At the r²SCAN level, MgCu (#221) shows a formation energy of -0.06 eV/atom. At the r²SCAN level, PbSe (#87) shows a formation energy of -0.57 eV/atom. In experiments on PbSe (Fm-3m), the formation enthalpy is -102.9 kJ/mol (298 K). At the r²SCAN level, Mn3FeBeB3 (#6) shows a largest atomic moment of 2.36 μB, a magnetisation of 1.43 T, a size of the spin polarisation at Fermi level of 28 % and a lead of parallel spins over the best other order of 107 meV per magnetic atom. According to r2SCAN+rVV10, RbNaCu2O4 (P21/m) has a bulk modulus of 47 GPa. At the HSE level, monoclinic AlNbO4 (#12) shows a calculated least direct gap of 5.37 eV. At the r²SCAN level, LiYCl2 (P63/mmc) (no spin) shows a shear modulus of 33 GPa and a Young's modulus of 80 GPa. According to r2SCAN+rVV10, NaZn4As3 (#38) has a magnetic moment of 0.00 μB/atom. According to r²SCAN, Ca2CuNiN2 (#136) has a magnetic moment of 0.17 μB/atom.